Computed values

PBE gives ordered In0.5Al0.5P0.5Sb0.5 [#156] (remark: doubtful) an elastic stiffness coefficient c44 of 22.11 GPa, a Poisson's ratio (Hill) of 0.274, a HV (empirical estimate) of 4.192 GPa, an isotropic aggregate VP of 4.548 km s⁻¹, a polycrystalline transverse sound velocity of 2.539 km s⁻¹ and a Debye characteristic temperature from elastic data of 275.9 K.

PBEsol gives a 2D sheet of germanium monoselenide (GeSe) an electron affinity of 3.44 eV.

MACE-MPA-0+D3(BJ) (machine-learned potential) predicts that ZrSnS3Se [P3m1] (-1.2% biaxial strain in the (0001) plane) has a volume per atom of 22.6 A^3/atom.

PBE predicts that Si3CGe2 [#156] ((0001) plane strained biaxially by -1.5%) has a density of states N(E) averaged over approximately EF ± 0.2 eV of 0.156 states/eV per atom.

PBE+D3(BJ) predicts that VSe2 [P-3m1] (on the lattice of SnSe2) (remark: doubtful) has an average electron speed at the Fermi level of 1.575 10⁵ m/s.

PET-OMAD-S+D3(BJ) (machine-learned potential) predicts that ideal β-cristobalite silicon dioxide (uniaxial strain ∥ [111]: -2.4%) has a minimum optical phonon frequency ω_min at the Γ point (imaginary modes negative) of -117.8 1/cm.

r2SCAN predicts that FeRu [#166] (remark: not the ground state) has a density of states N(E) averaged over approximately EF ± 0.4 eV of 1.066 states/eV per atom, a spin polarization P close to the Fermi level of -4.71 % and a maximum atom-resolved spin moment of 2.644 μ_B.

AM05 predicts that HfZrTiN3 [#44] (uniaxial strain ∥ [100]: -0.75%) has a density of states N(E) averaged over approximately EF ± 0.2 eV of 0.374 states/eV per atom.

optB88-vdW gives hafnium(IV) selenide (HfSe2) [#205] a bulk modulus B0 of 89 GPa.

HSE06 predicts that MgCrPBr [#25] has a net magnetic moment μ of 1.00 Bohr magnetons per atom.

PBE gives Ti2NbCN2 [#38] ((100) plane strained biaxially by -1%) a density of states N(E) averaged over approximately EF ± 0.4 eV of 0.375 states/eV per atom.

PET-OMat-S (machine-learned potential) gives Co2AgCu2 [R-3m] (+2.4% biaxial strain in the (0001) plane) an E_strained − E_unstrained of 12.20 meV/atom and an avg. in-plane stress (+ = tension) of 6.029 GPa.

MACE-MPA-0 (machine-learned potential) predicts that Re2CoGa [#225] (remark: without LO-TO splitting) has a top zone-centre optical mode of 196 1/cm.

PBEsol predicts that MnFe2Co [#65] ((100) plane strained biaxially by +3%) has a volume per atom of 11.1 A^3/atom.

rSCAN predicts that ordered Sn0.5Ge0.25Si0.25O2 [#5] ((001) plane strained biaxially by -1.5%) has a calculated Eg of 3.18 eV.

PBE gives Pb2ZrSnO6 [#123] (at a pressure of 2.5 GPa) a volume per atom of 14.1 A^3/atom.

PBE gives fcc elemental silver (uniaxial strain ∥ [110]: +3.6%) an applied uniaxial stress (σ > 0 for tension) of 2.312 GPa.

RPBE predicts that Pb2BiNbO6 [#38] ((010) plane strained biaxially by -3%) (remark: doubtful: it relaxed to a cell whose proportions differ from the given one's by over 8%) has a CBM effective mass of 0.50 mₑ.

GLLB-SC predicts that a sheet of CdBr2 has a CBM effective mass of 0.44 mₑ.

PET-OMat-S (machine-learned potential) gives In5BSbPAs4 [#6] a minimum optical phonon frequency ω_min at the Γ point (imaginary modes negative) of -248.6 1/cm.

r2SCAN+D3(BJ) gives ordered BiSbS1.5Te1.5 [#160] ((001) plane strained biaxially by +2%) a calculated direct band gap of 0.417 eV.

PBEsol predicts that ZrFeBC [#99] has a density of states N(E) averaged over approximately EF ± 0.2 eV of 0.448 states/eV per atom, a spin polarization P close to the Fermi level of -56.21 % and a maximum atom-resolved spin moment of 0.978 μ_B.

PBE gives LaPb2NbO6 [#38] (remark: doubtful) a hole effective mass (harmonic mean over directions) of 1.039 mₑ.

HSE06 gives cubic perovskite AgMgF3 a calculated Eg of 4.09 eV.